Simulation summary

We ran r²SCAN+rVV10 on Y4C5 (space group Pbam) and found that its total magnetic moment per atom is 0.00 μ_B/atom.